Calculated properties

Pb3Zr2O7 (space group I4/mmm)
functional: PBE
volume per atom: 15.5 Å3/atom